* the reaction H2O* → OH* + H* on Ru(10-15) precovered with 1.8 (EtCp) per nm², 1.69 nm² cell: r2SCAN+rVV10//rev-vdW-DF2 (remark: the same calculation in rev-vdW-DF2 missed its lab check on clean surfaces' barriers) activation barrier relative to the adsorbed reactant 0.65 eV, reverse barrier height, E_b,rev, from products at infinite separation on the surface 1.67 eV
* CH3OH* → CH2OH* + H* on Rh(211) precovered with 1.7 hfac nm⁻², 1.78 nm² cell, hfac: hexafluoroacetylacetonate: RPBE//rev-vdW-DF2 (remark: the layer has a lower arrangement that the search missed; the layer rearranges into a higher form than its reference, and a lower one may exist; the search may have missed a lower arrangement of the layer) activation barrier relative to the adsorbed reactant 1.29 eV, reverse barrier height, E_b,rev, from products at infinite separation on the surface 1.26 eV